Computed values

We ran PBE on CdHfBi₂ (R3̄m, no. 166) (cell parameters taken from CdTiBi₂) and found that its density of states within about 0.2 eV of the Fermi level is 0.606 states/eV per atom and its mean Fermi velocity is 6.416 10⁵ m/s.
We ran HSE06@PBE on lithium tungstate (Fd3̄m, no. 227) (biaxially strained by -1.2% in the (001) plane) and found that its theoretical band gap is 6.49 eV. Experiment gives unstrained Li2WO4 (R-3) an optical gap of 3.5 eV (indirect-transition Tauc fit, Kubelka-Munk Tauc plot).
When thorium dioxide (Fm3̄m, no. 225) is calculated with r2SCAN, the static dielectric constant is 20.6. Experimentally, ThO2 (Fm-3m) has a static permittivity of 18.9 (298 K, at 300 kHz).
We ran PBE on NiAs-type vanadium phosphide (P6₃/mmc, no. 194) and found that its density of states within about 0.2 eV of the Fermi level is 0.645 states/eV per atom, its Drude plasma energy (mean over directions) is 3.107 eV, its Drude plasma energy (in the basal plane) is 2.902 eV, its Drude plasma energy (along c) is 3.482 eV, its resistivity times mean free path, ρλ (mean over directions) is 14.79 10⁻¹⁶ Ω m² and its resistivity times mean free path, ρλ (in the basal plane) is 16.04 10⁻¹⁶ Ω m².
When orthorhombic calcium chloride (Pnnm, no. 58) (biaxially strained by -2% in the (100) plane) is calculated with PBEsol, the static dielectric constant is 7.4. When unstrained CaCl2 (deformed rutile, Pnnm) is measured, the static permittivity is 10.5.
We ran PBEsol on Ru₅Mo₃ (R32, no. 155) and found that its density is 11.47 g/cm³, its mean distance to the nearest neighbour is 2.492 Å, its lattice constant a is 6.806 Å, its lattice constant c is 8.588 Å and its mean distance from the Ru site to its first shell of neighbours is 2.780 Å.
When δ-TiH2 (Fm-3m) (-2.4% uniaxial strain along [111]) is calculated with r2SCAN, the lowest optical phonon at the zone centre (negative if imaginary) is 1058 cm⁻¹.
We ran PBEsol on Mg₂CdZnO₄ (P4mm, no. 99) (+1.6% [110] uniaxial strain) (remark: without LO-TO splitting) and found that its highest zone-center phonon frequency is 569 cm⁻¹.
We ran PET-MAD-S 1.6 (machine-learned potential) on GaAl2N3 (P3m1) (P3m1 order with 17% unlike pairs) and found that its volume is 10.7 Å³ per atom.
We ran SevenNet-0 (machine-learned potential) on Mg₂STe (P3m1, no. 156) and found that its shear modulus (Hill average) is 15.97 GPa, its Young's modulus (Hill average) is 42.47 GPa, its elastic constant C11 is 67.28 GPa, its elastic constant C12 is 33.19 GPa, its elastic constant C13 is 27.31 GPa and its elastic constant C33 is 64.47 GPa.
We ran r2SCAN on TiHfSe₄ (Imma, no. 74) and found that its volume is 24.3 Å³ per atom.
When Cr₂HF (P4̄m2, no. 115) (at 3 GPa) is calculated with PBE (remark: not the ground state), the net magnetic moment is 1.02 μB per atom.